First-principles data

an intermediate of the gas-phase ligand exchange ScCp2Cl + AlH3 → ScHCpCl + AlH2Cp, singlet, with both the old and the new bonds
functional: ωB97X-D3(BJ)
Sc-C distance (bond that the reaction breaks): 2.48 Å
Sc-C Mayer bond order (bond that the reaction breaks): 1.42
Al-H distance (bond that the reaction breaks): 1.64 Å
Al-H Mayer bond order (bond that the reaction breaks): 0.59
Sc-H distance (bond that the reaction forms): 1.96 Å
Sc-H Mayer bond order (bond that the reaction forms): 0.36